compound  symmetry  case  theory  remark  result
complex of RuClF₄ with TiCl₃F formed when RuF₅ and TiCl₄ exchange ligands in the gas phase  -  on the quartet potential energy surface  ωB97X-D3(BJ)  -  Ru-F distance (bond that the reaction breaks) 4.38 Å; Ru-F Mayer bond order (bond that the reaction breaks) 0.00; Ti-Cl distance (bond that the reaction breaks) 4.95 Å; Ti-Cl Mayer bond order (bond that the reaction breaks) 0.00; Ru-Cl distance (bond that the reaction forms) 2.18 Å; Ru-Cl Mayer bond order (bond that the reaction forms) 1.19
the product complex of the gas-phase silylation Rh(Me-amd)(CO)2 + SiH4 → Rh(SiH3)(CO)2 + HMe-amd  -  singlet; HMe-amd: N,N'-dimethylacetamidine, Me-amd: N,N'-dimethylacetamidinate  ωB97M-V//ωB97X-D3(BJ)  not checked against measurements  enthalpy at 298 K relative to the separated reactants -69.6 kJ/mol
B dopant at a symmetric tilt grain boundary in bcc W (Σ17, boundary plane (530), rotation axis [001])  -  areal solute density 1.14 atoms/nm²  DFT (PBEsol)  the same calculation in r2SCAN missed its lab check  segregation energy from its most stable site in bulk W (negative if bound) (most stable site) -3.86 eV
InGaZnO₄ (amorphous, low density, 5.24 g/cm³)  -  O atom (neighbours Ga at 1.88 Å (which has 4 O), In at 2.10 Å (6 O), Zn at 2.22 Å (5 O), In at 2.36 Å (5 O); 2.82 Å from the defect) at an O vacancy (charge +2; the missing O was bonded to 1 In, 1 Ga and 2 Zn; nearest metals In at 2.3 Å, Zn at 2.4 Å, Zn at 2.5 Å, Ga at 2.8 Å and Zn at 3.4 Å)  r²SCAN with a full core hole  such values missed their lab check; a learned potential made the glass  shift of the onset of the O K-edge absorption (relative to the same atom without the defect) -0.62 eV; shift of the centroid of the O K-edge absorption (relative to the same atom without the defect) -0.32 eV
non-crystalline Ga-Zn oxide of metal composition Ga:Zn = 5:1  -  Ga atom (with a share of the trapped electrons; neighbours O at 1.91, 1.92, 2.10 and 2.17 Å; nearest metal Ga at 2.40 Å; 4.66 Å from the defect) at interstitial H (charge -1; as a hydroxyl; nearest metals Ga at 2.3 Å, Ga at 2.4 Å, Ga at 2.4 Å, Zn at 2.7 Å and Ga at 3.1 Å)  HSE06 on r²SCAN geometries  such values missed their lab check; a learned potential made the glass; metals trap two of the electrons; includes a lasting rearrangement of the glass  quadrupole coupling C_Q of ⁷¹Ga -32.3 MHz; field-gradient asymmetry η 0.28
antiferrodistortive SrTiO₃  -  ruthenium-for-titanium substitution (Ru_Ti), total spin moment of 1 μB in the -1 charge state and 0 μB in the -2 charge state  HSE06 hybrid DFT  depends on the cell's size; may include a distortion of the host itself; such energies were too low in their lab check  vertical photoionization energy (electron release from charge -2) 1.26 eV; vertical emission energy if radiative (hole capture at charge -2) 2.10 eV
P-vacancy defect near the interface of a pseudomorphically strained In₀.₅Ga₀.₅As epilayer on InP(001)  -  5.2-Å depth into InP relative to interface 1, bonded to 4 In atoms  r2SCAN meta-GGA  one site in one model; the same calculation in HSE06 missed its lab check  effective correlation energy U (charge +2) -0.35 eV; effective correlation energy U (charge +1) 1.07 eV; effective correlation energy U (charge 0) -0.15 eV; effective correlation energy U (charge -1) 0.81 eV
gaseous TiH3  -  name: titanium trihydride  ωB97M-V//ωB97X-D3(BJ)  -  adiabatic electron affinity 1.21 eV
GaF₃(s)  R-3c  etch reaction GaF3(s) + 3 Hdmae(g) → Ga(dmae)3(g) + 3 HF(g) (dmae = 2-dimethylaminoethoxide)  RPBE//r²SCAN+rVV10  only r2SCAN+rVV10 has a lab check's verdict  overall reaction energy per atom removed 1.66 eV
Gd-doped polar orthorhombic HfO₂ (Pca2₁) with Gd on 6.25% of cation sites and charge-compensating vacancies on 1.56% of O sites  -  epitaxially strained to the (001) plane of the polar phase at +2% biaxial strain, in its own lowest-energy orientation, single Hf₃₀Gd₂O₆₃ SQS  r²SCAN+rVV10  -  volume per cation site 34.26 Å³; mean in-plane stress (positive if tensile) 5.7 GPa
Ti2AlN  P63/mmc  Bi migration by the vacancy mechanism, on Al's site, paired with a vacancy of Al  r2SCAN meta-GGA  this method missed its lab check; diffusion in real samples may be far faster  activation energy of diffusion with equilibrium vacancies (against bulk Al) 3.57 eV
tetragonal (P42/nmc) Hf0.25Zr0.75O2 with Al on 6.25% of the cation sites and compensating vacancies on 1.56% of the O sites  -  stress-free, one quasi-random Zr23Hf7Al2O63 cell  r²SCAN+rVV10  this method missed its lab check  energy relative to the polar Pca21 phase 5.1 meV per formula unit